First-principles data

| crystal | case | functional | remark | result |
|---|---|---|---|---|
| bare α-Al<sub>2</sub>O<sub>3</sub> (0001) substrate | Ta atom (in C8H24N4Ta; bonded to 4 N, and to O of the surface) of reacted Ta(NMe2)5 (split into C8H24N4Ta (on Al and O) and C2H6N (on Al)), coverage 0.73 per nm² | PBEsol ΔSCF on r²SCAN+rVV10 geometries | not checked against measurements; other products may be lower; less sure, as electrons probably drifted into a level that the hole pulls down; less sure for a transition metal in a compound | core-level Ta 4f7/2 binding-energy shift (relative to Ta bonded to 5 N in gaseous Ta(NMe2)5) 1.56 eV |
| clean, distorted cubic TaN(100) surface | surface Ta atom (bonded to 5 N, and to I of the adsorbate; 0.6 Å below the adsorbate-free surface's top heavy atom; one of 2 alike) beside reacted SiH2I2 (split into H2ISi (on Ta) and I (on Ta)), coverage 0.65 per nm² | r²SCAN ΔSCF on r²SCAN+rVV10 geometries | its lab check passed, but had no case like this; the thin slab distorts; the surface is metastable, as it has a lower form; the slab is probably too thin, so it may be 0.4 eV off; other products may be lower | binding energy offset of the tantalum 4f7/2 photoemission peak from the substrate's own peak -0.14 eV; initial-state Ta 4f7/2 chemical shift referenced to the substrate signal -0.20 eV; final-state relaxation term in BE(Ta 4f7/2) − BE(substrate Ta 4f7/2) 0.06 eV |